At the DFT (r2SCAN) level, KLiSn2Br6 in #146 shows a mean atomic volume of 35.0 Å³/atom.